Calculated properties

According to BEEF-vdW, scandium nickel boride (Sc2NiB4) (Ibam, #72) (remark: doubtful: it includes the strain energy of another functional's geometry) has an enthalpy of formation of -0.01 eV atom⁻¹.
At the DFT-r2SCAN level, CdZn3S2Te2 (R3m, #160) shows an enthalpy of formation of -0.65 eV atom⁻¹.